| Crystal | Symmetry | Functional | Calculated VBM–CBM gap [eV] |
|---|---|---|---|
| Cd2SnGeP4 | I-4 | r²SCAN | 1.01 |